DFT results

Task: estimate the rev-vdW-DF2 result for the (1 1 0) MgHN surface (space group Ama2, #40) (5.3 Å thick film) (remark: doubtful: it includes the strain energy of another functional's geometry).
Answer: surface energy σ 1.22 J m⁻²

Q: What does LDA give for iodine at the selenium position (I$_{Se}$) (site 4 of 4) in 4M-YSeF (on 1 of 16 sublattice sites) (remark: doubtful: it includes the strain energy of another functional's geometry)?
A: The substitutional energy is 1.19 eV.

Task: estimate the r²SCAN+rVV10 result for a neutral vacant yttrium site (Va$_{Y}$) in Y-Ni-Cu compound Y$_2$Ni$_3$Cu (space group P6$_3$/mmc, #194) (periodic cell with 36 atoms).
Answer: density of states N(E) averaged over approximately E$_F$ ± 0.4 eV 0.593 states/eV per atom

Q: What does r²SCAN give for a two-dimensional crystal of ordered SnSe$_{0.75}$S$_{1.25}$ (remark: doubtful)?
A: The VBM depth below vacuum is 6.59 eV.

Q: What does PBEsol give for a neutral Al vacancy (site 7 of 8) in Ti3CuAl8 (space group Imm2) (24-atom cell)?
A: The density of states N(E) averaged over approximately E$_F$ ± 0.4 eV is 0.518 states/eV per atom.

Q: What does r²SCAN give for selenium at the antimony position (Se$_{Sb}$) in In$_7$As$_5$Sb$_2$ (space group C2/m, #12) (on 1 of 4 sublattice sites)?
A: The substitutional energy is -1.49 eV.

Q: What does SevenNet-0 (machine-learned potential) give for fluorine at the oxygen position (F$_{O}$) (3-fold site) in MgRh$_2$BiO$_6$ (magnesium rhodium bismuth oxide) (space group R3, #146) (on 1 of 24 sublattice sites)?
A: The substitutional energy is -1.19 eV.

Q: What does GAM give for neutral indium on the cobalt site (In$_{Co}$) in Zr-Co-In compound Zr$_3$Co$_2$In$_3$ (space group P31m, #157) (24-atom supercell, elemental reference states) (remark: doubtful: it includes the strain energy of another functional's geometry)?
A: The defect formation enthalpy ΔH$_f$ is 1.06 eV.

Q: What does r²SCAN give for the Co-Cu-Al compound CoCu$_2$Al (space group C2/m, #12)?
A: The V/N is 11.8 A^3/atom.

Q: What does MS-PBEl give for a (010) film of K2N2Cl (about 8 Å thick (on the ordered crystal's own axes))?
A: The electron work function is 1.28 eV.

Task: estimate the HISS result for CaPdTeO6 (space group P312).
Answer: V/N 12.7 A^3/atom

Task: estimate the r²SCAN+SOC result for zirconium at the copper position (Zr$_{Cu}$) in La$_2$Cu$_2$O$_5$ (lanthanum copper oxide) (space group Pbam, #55) (on 1 of 8 sublattice sites).
Answer: substitutional energy -6.21 eV